Computed values

- alpha-quartz-type iron phosphate: HSE03 (remark: not the ground state) net magnetic moment 0.83 μB/atom
- Fe₆Co₂PtNi₃ in Pm: DFT-PBEsol net magnetic moment 1.77 μB/atom
- FeCo3 in P4/mmm: AM05 net magnetic moment 1.88 μB/atom
- cubic gadolinium oxide: DFT-r2SCAN net magnetic moment 2.80 μB/atom
- MnSnNP in P3m1, +1% uniaxial strain along [1-100]: DFT-PBE net magnetic moment 0.55 μB/atom
- CoNi₅O₆ in P3̄m1: AM05 net magnetic moment 0.08 μB/atom
- VMoSeTe₃ in P3m1, on the lattice of WMoSeTe3: DFT-r2SCAN net magnetic moment 0.17 μB/atom
- IrCo₂Ni in Pmm2: revPBE net magnetic moment 1.17 μB/atom